At the r²SCAN level, CuAuSn in I4/mmm, no. 139 ((001) biaxial strain, ε = +1%) shows a (001) out-of-plane strain of -1.157 %.
At the GGA-PBEsol level, TbMnSb2 in P4/nmm, no. 129 ((001) biaxial strain, ε = +2.4%) shows a (001) out-of-plane strain of -2.152 %.
At the r²SCAN level, TiNi5Cu2 in I4/mmm, no. 139 ((001) biaxial strain, ε = -0.8%) shows a (001) out-of-plane strain of 1.147 %.
At the r²SCAN level, Nb5MoCo4 in P4/mmm, no. 123 ((001) biaxial strain, ε = -0.5%) shows a (001) out-of-plane strain of 0.472 %.
According to r²SCAN, Ta2Ir5RuGe4 in I4/mmm, no. 139 ((001) biaxial strain, ε = +2.4%) has a (001) out-of-plane strain of -2.330 %.
At the r²SCAN level, Sn2CrTe2F2 in P-4m2, no. 115 ((001) biaxial strain, ε = +4.5%) (remark: not the ground state) shows a (001) out-of-plane strain of -5.276 %.
According to GGA-PBEsol, CoNi5 in P4/mmm, no. 123 ((001) biaxial strain, ε = +1.5%) has a (001) out-of-plane strain of -1.669 %.
According to r²SCAN, Mn2Co4SiGe in P4/mmm, no. 123 ((001) biaxial strain, ε = +1%) has a (001) out-of-plane strain of -1.072 %.
According to r²SCAN, Ba2CoAuN in P4/mmm, no. 123 ((001) biaxial strain, ε = +0.5%) has a (001) out-of-plane strain of -0.112 %.
According to r²SCAN, tetragonal magnesium difluoride ((001) biaxial strain, ε = -1%) has a (001) out-of-plane strain of 0.650 %.
At the GGA-PBEsol level, anti-ThCr2Si2-type Gd2BiO2 ((001) biaxial strain, ε = +1%) shows a (001) out-of-plane strain of -0.700 %.
At the r²SCAN level, Y4RuNi3 in I4/mmm (-0.75% biaxial strain in the (001) plane) shows a (001) out-of-plane strain of 0.660 %.